Task: estimate the r2SCAN meta-GGA result for W2Ta3B(111) (space group Cmcm, No. 63).
Answer: surface energy per unit area 3.11 J/m²

Q: What does r2SCAN+rVV10 give for AlCu3Li7Ge4(111) (space group P-43m, No. 215)?
A: The surface energy per unit area is 1.05 J/m².

Task: estimate the r2SCAN meta-GGA result for AuTlGeTe3(131) (space group Cmcm, No. 63).
Answer: surface energy per unit area 0.12 J/m²

Q: What does r2SCAN+rVV10 give for zinc blende cobalt mononitride(331)?
A: The surface energy per unit area is 1.80 J/m².